Simulation summary

We ran r2SCAN on Cs2CoTlH6 (Fm-3m) and found that its mean atomic volume is 15.9 Å³ per atom.